Calculated properties

With r²SCAN+rVV10, we obtain for the reaction O-H* + Ru(tmm)(CO)3 → O-Ru(CO)3(tmm·H)* (Ru(tmm)(CO)3 = tricarbonyl(trimethylenemethane)ruthenium) at a full inhibitor layer of butyltrihydroxysilane (bound by Si(nBu)(OH)3 + H* → SiC4H11O2* + H2O; 2.8 per nm²), less one molecule per cell, on amorphous SiO2 with 4.1 OH per nm² (1.45 nm² cell) (remark: not checked against measurements; one patch of a glass that a learned potential made; the slab has a lower form) an ETS relative to the separated reactants of 0.33 eV, an activation energy from the adsorbed state of 0.99 eV, a transition-state energy difference between the inhibited and uninhibited surfaces (inhibited − uninhibited, each at its best site) of 0.16 eV and a reaction energy before product desorption, relative to the separated reactants of -0.68 eV.